Calculated properties

bixbyite In2O3 (Ia-3), N on O's site next to Si on In's site, charge +3, spin 1/2, on the In site with 6 O at a mean 2.19 Å, about C1 symmetry, nucleus: In with 6 O at 2.11 to 2.35 Å, 3.22 Å from the atom with the most spin
functional: HSE06
remark: the isotropic part lacks core polarization
A_iso(¹¹⁵In): 40.5 MHz
b(¹¹⁵In) (A∥ = a + 2b): 5.22 MHz